Computed values

We ran r²SCAN on HSE06 geometries on the C-H pair (C_i–H_i) in diamond cubic silicon (charge 0, spin 1/2, about C1 symmetry, nucleus: Si with 1 C at 1.84 Å and 2 Si at 2.28 Å, with the most spin) and found that its spin density integrated over the atom's Voronoi cell is 0.416 electrons.

We ran PBEsol on HSE06 geometries on Ru in an interstitial position (Ru_i) in monoclinic hafnia in P21/c, no. 14 (charge +3, spin 1/2, about Ci symmetry, nucleus: Hf with 7 O at 2.03 to 2.22 Å, 3.0 Å from the atom with the most spin, mean of 2 alike) and found that its spin density integrated over the atom's Voronoi cell is 0.001 electrons.

We ran HSE06 hybrid DFT on an arsenic–gallium divacancy (VAs–VGa) in cubic gallium(III) arsenide (charge -1, spin 1/2, about Cs symmetry, nucleus: Ga with 3 As at 2.47 Å, with the most spin) (remark: this charge is never the stable one) and found that its spin density integrated over the atom's Voronoi cell is 0.439 electrons, its s-orbital spin population in the atom's PAW sphere is 0.074 electrons, its p-projected spin magnetization within the atom's PAW sphere is 0.185 electrons and its Nd↑ − Nd↓ in the atom's PAW sphere is 0.001 electrons.

We ran PBEsol on HSE06 geometries on Ti on Hf's site in HfZrO4 in Pc (polar orthorhombic phase, Hf and Zr in alternate (001) planes, charge -1, spin 1/2, about C1 symmetry, nucleus: Zr with 7 O at 2.05 to 2.25 Å, 3.42 Å from the atom with the most spin) and found that its spin density integrated over the atom's Voronoi cell is 0.010 electrons.

When the Mg-vacancy pair (MgSi–VC) in 4H-silicon carbide in P63mc, no. 186 (4H polytype, charge +1, spin 1/2, on the hexagonal site of Si and the quasi-cubic site of C, about C1 symmetry, nucleus: C with 4 Si at 1.88 to 1.89 Å, 2.91 Å from the atom with the most spin, the 2nd highest in isotropic coupling's size of 3 such) is calculated with r²SCAN on HSE06 geometries, the spin density integrated over the atom's Voronoi cell is 0.046 electrons.

We ran PBEsol on HSE06 geometries on the N-H pair (N_O–H_i) in α-quartz silicon dioxide (charge +1, spin 1/2, about C1 symmetry, nucleus: Si with 3 O at 1.58 to 1.59 Å and 1 N at 1.80 Å, 1.8 Å from the atom with the most spin, mean of 2 alike) and found that its spin density integrated over the atom's Voronoi cell is -0.006 electrons.

We ran DD-PBE0 on HSE06 geometries on As at the N position (AsN) in beta-silicon nitride (charge -1, spin 1/2, on the N site with 3 Si at a mean 1.74 Å, about C1 symmetry, nucleus: Si with 4 N at 1.72 to 1.80 Å and 1 Si at 2.44 Å, 2.44 Å from the atom with the most spin) (remark: this charge is never the stable one) and found that its spin density integrated over the atom's Voronoi cell is 0.177 electrons.

When a Zn-on-Ga antisite defect (ZnGa) in IGZO in P2/m, no. 10 (Ga and Zn ordered in rows, charge +1, spin 1, about Cs symmetry, nucleus: Zn with 5 O at 1.93 to 2.18 Å, part of the defect, 2.07 Å from the atom with the most spin) is calculated with HSE06 hybrid DFT, the spin density integrated over the atom's Voronoi cell is -0.003 electrons, the s-orbital spin population in the atom's PAW sphere is -0.007 electrons, the p-projected spin magnetization within the atom's PAW sphere is -0.009 electrons and the Nd↑ − Nd↓ in the atom's PAW sphere is 0.014 electrons.